At the HSE06 level, the (110) facet of monoclinic wolframite-type copper tungstate [P2/c, #13] (outermost layer O, subsurface O, from the bulk band edges) shows an ionization energy of 9.1 eV.
At the HSE06 level, the (213̄0) facet of CsMgBr₃ (cesium magnesium bromide) [P6₃/mmc, #194] (outermost layer half a layer of Br, subsurface Br (out of CsBr), Cs (out of CsBr), half a layer of Br and 2 Mg, from the bulk band edges) shows an ionization energy of 7.2 eV.
According to HSE06, the (100) facet of BiAsTe₃ [P2₁/m, #11] (outermost layer Te, subsurface AsTe, from the bulk band edges) has an ionization energy of 5.3 eV.
According to r²SCAN+U, the (111̄) facet of SrCrF₆ [C2/m, #12] (outermost layer 2 F, subsurface SrCrF₂, from the bulk band edges) has an ionization energy of 8.4 eV.
According to r2SCAN, the (110) facet of filled skutterudite UFe₄P₁₂ (outermost layer half a layer of Fe₂P₂, subsurface 2 P, from the bulk band edges) has an ionization energy of 5.0 eV.
At the r²SCAN+rVV10 level, the (010) surface of BaSrSnSe4 [Ama2] (ending in half a plane of Ba over Se, from the bulk band edges) shows an ionization energy of 4.6 eV.
At the HSE06 level, the (001) surface of Gd3Y13O24 [C2] (ending in O over YO, from the bulk band edges) shows an ionization energy of 5.9 eV.
According to HSE06, the (100) facet of Zn₅TeSe₄ [I4̄m2, #119] (outermost layer Zn₅TeSe₄, subsurface Zn₅TeSe₄, from the bulk band edges) has an ionization energy of 5.9 eV.